| compound | symmetry | case | measured | method | result |
|---|---|---|---|---|---|
| monoclinic CaMgH$_{4}$ | P2$_{1}$/m | - | - | PBE | unit cell dimension a 5.865 Å; b-axis lattice constant 3.650 Å; c 6.105 Å; density 1.767 g cm⁻³; mean nearest-neighbor separation 2.016 Å; interaxial angle β in the conventional cell 100.2 ° |
| trigonal HfMoCN | P3m1 | - | - | PBEsol | unit cell dimension a 2.969 Å; c 5.731 Å |
| rhombohedral ordered AlAs$_{0.5}$Sb$_{0.5}$ | R3m | Zn-for-Al substitution ($\mathrm{Zn_{Al}}$) (next to 3 As and 1 Sb), substituted fraction x = 1/14 | - | LDA | unit cell dimension a 4.117 Å; c 20.54 Å; doped-site bond distance d$_{avg}$, averaged over the 4 nearest neighbours 2.498 Å; atomic volume change ΔΩ/Ω$_{0}$ -0.713 % |
| LaIn$_{3}$ | - | (111) thin film, approximately 8 Å thick | - | PBEsol | unit cell dimension a 6.651 Å; mean nearest-neighbor separation 3.194 Å; out-of-plane distance between the outermost atoms 5.389 Å |
| hexagonal MoVS$_{4}$ | P-6m2 | As-for-S substitution ($\mathrm{As_{S}}$) (next to 3 Mo), doped with 6.25% arsenic | - | PBE+D3(BJ) | unit cell dimension a 3.156 Å; c 11.64 Å; doped-site bond distance d$_{avg}$, averaged over the 3 nearest neighbours 2.544 Å; atomic volume change ΔΩ/Ω$_{0}$ -0.625 % |
| K2PdBr4 | P4/mmm | - | a = 7.403, c = 4.293 Å, density 3.559 g/cm³ | PBEsol | unit cell dimension a 7.341 Å; c 4.299 Å; density 3.614 g cm⁻³; mean nearest-neighbor separation 2.702 Å; mean shortest distance from Br to any other atom 2.433 Å |
| monoclinic ordered Sc$_{0.5}$In$_{0.5}$N | C2/m | - | - | PBEsol | unit cell dimension a 10.69 Å; b-axis lattice constant 3.233 Å; c 5.567 Å |
| TaGe2Sb | R3m | - | - | PBEsol | unit cell dimension a 3.671 Å; c 20.73 Å; density 9.221 g cm⁻³; mean nearest-neighbor separation 2.635 Å; minimum nearest-neighbour distance 2.543 Å |
| monoclinic Sc$_{6}$InN$_{7}$ | C2/m | - | - | PBEsol | unit cell dimension a 13.86 Å; b-axis lattice constant 3.183 Å; c 7.773 Å |
| tetragonal ZnIn$_{2}$ | I4/mcm | - | - | PBE | unit cell dimension a 7.064 Å; c 5.598 Å; density 7.015 g cm⁻³; mean nearest-neighbor separation 2.941 Å; minimum nearest-neighbour distance 2.799 Å |
| orthorhombic Ti$_{3}$MoN$_{2}$ | Imm2 | - | - | PBE | unit cell dimension a 4.168 Å; b-axis lattice constant 4.192 Å; c 8.632 Å; density 5.892 g cm⁻³; mean nearest-neighbor separation 2.029 Å; minimum nearest-neighbour distance 1.988 Å |
| tetragonal AcOBr | P4/nmm | - | a = 4.27, c = 7.4 Å (PbFCl type, X-ray diffraction), density 7.89 g/cm³ (PbFCl type, X-ray density from lattice constants, X-ray diffraction) | r²SCAN | unit cell dimension a 4.307 Å; c 7.598 Å; density 7.607 g cm⁻³; mean nearest-neighbor separation 2.793 Å; mean interatomic distance between bromine and its 13 nearest neighbouring atoms 3.534 Å |